DFT results

crystal, symmetry, functional, enthalpy of mixing ΔH_mix from the Pnma end members SrZrO3 and BaZrO3 [meV per atom]
BaSrZr2O6, #31, DFT (PBE), 12.53